Simulation summary

Task: estimate the PBE0-D3(BJ)/SMD//B3LYP-D4 result for Si-H oxidation in SiH2(SiH3)-H by ethaneperoxoic acid with HF in water (Si cluster model) (microsolvated by 3 additional waters, 1 M etchant with its components preassociated, oxidation in a single step) (remark: this method missed its lab check; another saddle is lower in this method).
Answer: largest free energy barrier at 25 °C measured from the reactants or any preceding minimum 124.2 kJ mol⁻¹ and log10 of the per-bond transition state theory rate in s⁻¹ at 25 °C with 1 M preformed etchant complex -9.0

Q: What does r2SCAN-D4/SMD//B3LYP-D4 give for the aqueous cleavage of the Si-N bond of Si(NH2)2(OH)-NHSiH3 (a cluster model of silicon nitride) by H3PO4 (2 further explicit waters, etchant at 1 mol/L, an alternative to the lowest path found, associative path) (remark: this method missed its lab check; rough, as a constrained structure stands in for a saddle; ωB97M-V's Si-N barriers are far below those from measured etch rates)?
A: The largest free energy barrier at 25 °C measured from the reactants or any preceding minimum is 49.1 kJ mol⁻¹.

Task: estimate the PBE0-D3(BJ)/SMD//B3LYP-D4 result for Si–N bond cleavage in SiF3-N(CH3)2 (a cluster model of SiCN) by HF together with H3O⁺ in aqueous solution (1 M pre-complexed etchant, +3 explicit H2O, associative route, alternative to the lowest route found) (remark: this method missed its lab check; ωB97M-V's Si-N barriers are far below those from measured etch rates).
Answer: largest free energy barrier at 25 °C measured from the reactants or any preceding minimum 73.2 kJ mol⁻¹

Task: estimate the LC-ωPBE-D3(BJ)/SMD//B3LYP-D4 result for the aqueous oxidation of the Si-As bond of SiH2(OH)-AsH2 (a cluster model of arsenic-doped silicon) by H2O2 with HF (1 mol dm⁻³ preassociated etchant, 3 further water molecules treated explicitly, oxidation in more than one elementary step) (remark: this method missed its lab check).
Answer: largest free energy barrier at 25 °C measured from the reactants or any preceding minimum 94.0 kJ mol⁻¹ and log10 of the per-bond transition state theory rate in s⁻¹ at 25 °C with 1 M preformed etchant complex -3.7

Q: What does ωB97M-V/C-PCM//B3LYP-D4 give for Si-H bond oxidation by H2O2 together with NH3 in water, with the Si(SiH3)2(OH)-H cluster representing silicon (3 additional explicit waters, 1 M preassociated etchant, alternative (not the lowest) path, one-step oxidation) (remark: this method missed its lab check; probably too high, as this functional overestimates saddles with a long O-O bond)?
A: The largest free energy barrier at 25 °C measured from the reactants or any preceding minimum is 107.9 kJ mol⁻¹.

Task: estimate the DLPNO-CCSD(T)/CBS//B3LYP-D4 plus ωB97M-V/SMD solvation result for the aqueous-phase attack of the HF2⁻ ion that cleaves the Si–N bond of Si(NH2)3-NH2 (a cluster representing silicon nitride) (2 additional explicit H₂O, etchant at 1 mol L⁻¹, associative reaction path) (remark: this method missed its lab check; ωB97M-V's Si-N barriers are far below those from measured etch rates).
Answer: largest free energy barrier at 25 °C measured from the reactants or any preceding minimum 48.3 kJ mol⁻¹ and log10 of the Eyring rate constant per bond (s⁻¹) at 25 °C and 1 M etchant 4.3

Task: estimate the PBE0-D3(BJ)/SMD//B3LYP-D4 result for the aqueous cleavage of the Si-C bond of SiF3-CH=CH2 (a cluster model of a low-k film, as made or after a plasma) by acid hydrolysis with H3O⁺ (associative alternative to the lowest reaction path identified, at 1 M etchant with 3 more explicit waters) (remark: this method missed its lab check; probably too high, as the hydronium must stay beside the bond).
Answer: largest free energy barrier at 25 °C measured from the reactants or any preceding minimum 141.7 kJ mol⁻¹

Task: estimate the PBE0-D3(BJ)/SMD//B3LYP-D4 result for aqueous Sn–O hydrolysis (cluster: Sn(OH)3-OSn(OH)3, model for: SnO2, reagent: H2O, assisting species: NH3) (microsolvated by 3 additional H2O, c(etchant) = 1 mol/L, bond hydrolysis) (remark: this method missed its lab check; the metal has fewer neighbors than in many solids, so may react far more easily than its film; the metal may hold too few waters; ωB97M-V's barriers on metals are below measured ones; forms with a further bridge, which can be much lower, were left out).
Answer: largest free energy barrier at 25 °C measured from the reactants or any preceding minimum 44.6 kJ mol⁻¹ and log10 of the Eyring rate constant per bond (s⁻¹) at 25 °C and 1 M etchant 5.0

Task: estimate the LC-ωPBE-D3(BJ)/SMD//B3LYP-D4 result for Si–Ge oxidation by ClO⁻(aq) in SiGe modeled as the Si(OH)3-GeH3 cluster (3 additional explicit water molecules, 1 M etchant, single-step oxidation) (remark: this method missed its lab check; only the oxidant's O transfer was searched, and its Cl transfer may be much faster; ωB97M-V's barriers for Ge and SiGe are far above those from measured etch rates).
Answer: largest free energy barrier at 25 °C measured from the reactants or any preceding minimum 44.8 kJ mol⁻¹ and log10 of the Eyring rate constant per bond (s⁻¹) at 25 °C and 1 M etchant 4.9

Task: estimate the PBE0-D3(BJ)/SMD//B3LYP-D4 result for the aqueous reaction of water with the SiO2 model cluster Si(OH)F2-OSiH3 that breaks the Si–O bond (microsolvated by 6 additional waters, in pure water, associative channel, not the lowest located) (remark: this method missed its lab check).
Answer: largest free energy barrier at 25 °C measured from the reactants or any preceding minimum 36.1 kJ mol⁻¹

Q: What does DLPNO-CCSD(T)/CBS//B3LYP-D4 plus ωB97M-V/SMD solvation give for Hf-N cleavage by aqueous OH⁻ etchant on surface-oxidized Hf nitride (surface cluster model HfF3-NH2) (microsolvated by 3 additional H2O, c(etchant) = 1 mol/L, bond hydrolysis) (remark: this method missed its lab check; the metal has fewer neighbors than in many solids, so may react far more easily than its film; the metal may hold too few waters; ωB97M-V's barriers on metals are below measured ones)?
A: The largest free energy barrier at 25 °C measured from the reactants or any preceding minimum is 55.8 kJ mol⁻¹ and the log10 of the Eyring rate constant per bond (s⁻¹) at 25 °C and 1 M etchant is 3.0.

Task: estimate the ωB97M-V/SMD//B3LYP-D4 result for the nucleophilic cleavage by F⁻ of the Si–N bond in the SiF3-NHSiH3 cluster model of Si3N4 in aqueous media (associative alternative to the lowest reaction path identified, at 1 M etchant with 2 more explicit waters) (remark: this method missed its lab check; ωB97M-V's Si-N barriers are far below those from measured etch rates).
Answer: largest free energy barrier at 25 °C measured from the reactants or any preceding minimum 34.2 kJ mol⁻¹

Q: What does ωB97M-V/SMD//B3LYP-D4 give for the aqueous Al(OH)2(H2O)-SbH2 + HCl reaction (Al–Sb cleavage, AlSb cluster model) (pathway with the new ligand coordinating to the metal first, 3 additional explicit waters, preformed etchant complex at 1 mol/L) (remark: this method missed its lab check; the metal has fewer neighbors than in many solids, so may react far more easily than its film; the metal may hold too few waters; ωB97M-V's barriers on metals are below measured ones)?
A: The largest free energy barrier at 25 °C measured from the reactants or any preceding minimum is 34.0 kJ mol⁻¹ and the log10 of the per-bond transition state theory rate in s⁻¹ at 25 °C with 1 M preformed etchant complex is 6.8.

Task: estimate the r2SCAN-D4/SMD//B3LYP-D4 result for the aqueous oxidation of the Al-As bond of AlCl2(H2O)-AsH2 (a cluster model of AlAs) by Br2 (3 further explicit waters, etchant at 1 mol/L, multistep oxidation) (remark: this method missed its lab check; rough, as its top isn't a saddle; the metal has fewer neighbors than in many solids, so may react far more easily than its film; the metal may hold too few waters; ωB97M-V's barriers on metals are below measured ones).
Answer: largest free energy barrier at 25 °C measured from the reactants or any preceding minimum 2.6 kJ mol⁻¹ and log10 of the Eyring rate constant per bond (s⁻¹) at 25 °C and 1 M etchant 12.3

Q: What does r2SCAN-D4/SMD//B3LYP-D4 give for Ge–Si bond cleavage in Ge(OH)3-SiH3 (a cluster model of SiGe) by HF together with H3O⁺ in aqueous solution (associative reaction path, 1 M etchant as a preformed complex, 3 added explicit waters) (remark: this method missed its lab check; ωB97M-V's barriers for Ge and SiGe are far above those from measured etch rates)?
A: The ΔG‡ at 25 °C (maximum rise in G from the reactants or any prior on- or off-path minimum) is 186.0 kJ mol⁻¹ and the log10 of the per-bond transition state theory rate in s⁻¹ at 25 °C with 1 M preformed etchant complex is -19.8.

Task: estimate the ωB97M-V/C-PCM//B3LYP-D4 result for the aqueous cleavage of the Si-O bond of Si(CH3)2(OH)-OSi(OH)3 (a cluster model of a low-k organosilicate) by HF with H3PO4 (3 further explicit waters, etchant at 1 mol/L, its parts already together, an alternative to the lowest path found, associative path) (remark: this method missed its lab check).
Answer: largest free energy barrier at 25 °C measured from the reactants or any preceding minimum 92.9 kJ mol⁻¹